DFT results

Within r²SCAN, Ta$_2$VW$_3$ [P4/mmm] is found to have an atomic volume of 16.0 A^3/atom.
Ta2RuCo2Ni3 [Amm2] was studied in N12 (remark: doubtful), where its atomic volume equals 12.2 A^3/atom.
Within GFN1-xTB (tight binding), CaMgTi$_4$O$_8$ [Amm2] is found to have an atomic volume of 8.2 A^3/atom.
Within BLYP+D3, CdIn$_2$GeN$_4$ [I$\bar{4}$2m] is found to have an atomic volume of 15.3 A^3/atom.
Within r²SCAN, Cd$_2$Zn$_5$HgS$_2$Te$_6$ [Amm2] is found to have an atomic volume of 28.4 A^3/atom.
Within GGA-PBEsol, Ba2OHI [C2/m] is found to have an atomic volume of 27.4 A^3/atom.
Within PET-OMat-S (machine-learned potential), Sc$_2$Mo$_2$C$_3$ [C2/m] is found to have an atomic volume of 13.1 A^3/atom.
Nb3Ni5Sb5 [C2] was studied in r²SCAN, where its atomic volume equals 19.6 A^3/atom.